Crystal, Symmetry, Theory, Result, experiment
KLi2Be3P3, P63/mmc, r2SCAN+rVV10, heat of formation -0.61 eV atom⁻¹, -
rhombohedral La₃SbTe₃, R3c, r2SCAN+rVV10, heat of formation -1.80 eV atom⁻¹, -
tetragonal Na₂TlCrO₄, I4̄2m, r2SCAN+U, mean atomic volume 15.2 Å3/atom, -
monoclinic Mg₂NbN₃, Cc, DFT (r2SCAN), D_calc 4.82 g cm⁻³; formation energy with respect to competing phases 17 meV/atom; atomisation energy per atom 5.26 eV atom⁻¹, -
cubic MgZrAu₂, Fm3̄m, DFT-PBE, D_calc 11.08 g cm⁻³; formation energy with respect to competing phases -36 meV/atom; atomisation energy per atom 4.07 eV atom⁻¹; DOS at the Fermi level 0.49 per eV per atom, -
rhombohedral MgNi₄O₈, R3̄m, r2SCAN+U, D_calc 4.76 g cm⁻³, -
monoclinic Cs₃(OH)₃·2H₂O, Cm, r2SCAN+rVV10, mean atomic volume 13.9 Å3/atom, -
PbFCl-type lanthanum fluorosulfide, -, G0W0@r2SCAN, minimum direct gap from r²SCAN-based G₀W₀ 3.06 eV; smallest vertical gap minus band gap by single-shot GW on r2SCAN orbitals 0.00 eV, "optical gap = 3.0 eV (tetragonal, PbFCl type, diffuse reflectance)"